Computed values

- B4 zinc monoxide(10-10) slab: the study of adsorption in HSE06+D4 (starting from r2SCAN's structures) (remark: at this coverage) ΔE_ads of H (HSE06-D4) 0.366 eV
- tetragonal Hf2GaSb3(001) slab in P-4m2, slab: large: the study of adsorption in HSE06+D4 (starting from r2SCAN's structures) ΔE_ads of H (HSE06-D4) -0.05 eV
- tetragonal ZrCuGeAs(112) slab in P4/nmm: the study of adsorption in HSE06+D4 (starting from r2SCAN's structures) ΔE_ads of H (HSE06-D4) -0.72 eV, energy of adsorption of OH from the D4-corrected HSE06 hybrid functional -1.46 eV, HSE06+D4 adsorption energy difference ΔE_H* − ΔE_OH* 0.74 eV